Simulation summary

RhSb$_{2}$ [P2$_{1}$/c] | DFT (PBEsol) | formation energy: -0.49 eV atom⁻¹
Rh$_{2}$Ti [Pnma] | DFT (r2SCAN) | formation energy: -0.79 eV atom⁻¹